Simulation summary

TaTmB<sub>4</sub> in P6/mmm, No. 191 by r2SCAN meta-GGA → V/N 10.1 Å³ per atom
chalcopyrite SnMgP<sub>2</sub> by r2SCAN+rVV10 → bulk modulus 64 GPa
Ir<sub>2</sub>Hf in I4<sub>1</sub>/amd, No. 141 by r2SCAN+rVV10 → bulk modulus 272 GPa
mullite-type Al<sub>2</sub>Ga<sub>2</sub>Bi<sub>2</sub>O<sub>9</sub> by r2SCAN+U → bulk modulus 110 GPa